Calculated properties

According to MS-PBEl, substitutional gallium on the silicon site (Ga_Si) (site 1 of 3) in Y2FePt3Si4 (C222) (1/12 substitution) (remark: doubtful: the average over energy may be far from the value at the Fermi level itself, and can even change the other way) has a D(E) averaged from about 0.4 eV below to about 0.4 eV above EF of 0.387 states/eV per atom.
According to r2SCAN+D3(BJ), the (100) face of YPdBC (P4/nmm) (5.6 Å slab) has a work function φ of 3.81 eV.